First-principles data

crystal & space group & system & functional & surface energy [J/m²] \\
\hline
intermetallic La$_3$NiAu$_3$ & No. 148 & (3$\bar{2}$$\bar{1}$2) slab, nonmagnetic calculation & r2SCAN+rVV10 & 1.05 \\